Computed values

- hydroxylated α-Al2O3(0001) surface with 15.3 bridging OH groups per nm², P atom (in a molecule with no bond to the surface; bonded to 3 O and C) of intact adsorbed BuPO3H2, 0.73 nm⁻² coverage: r2SCAN ΔSCF on r2SCAN+rVV10 geometries (remark: not checked against measurements) core-level P 2p3/2 binding-energy shift (relative to P bonded to 3 O and C in gaseous BuPO3H2) -1.70 eV, initial-state part of the P 2p3/2 shift (relative to P bonded to 3 O and C in gaseous BuPO3H2) -0.68 eV, final-state (screening) part of the P 2p3/2 shift (relative to P bonded to 3 O and C in gaseous BuPO3H2) -1.02 eV
- 4H-SiC (11-20), clean, P atom (in PH2; bonded to 2 H, and to C of the surface) of reacted PH3 (split into PH2 (on C) and H (on Si)), 0.93 nm⁻² coverage: PBEsol ΔSCF on r2SCAN+rVV10 geometries (remark: not checked against measurements; other products may be lower) P 2p3/2 core-level shift with respect to P bound to 3 H atoms in gaseous PH3 -0.53 eV